Simulation summary

AlBN2 (No. 8), (0 1 0) face, 6.7 Å thin film by GGA-PBE => IP 5.0 eV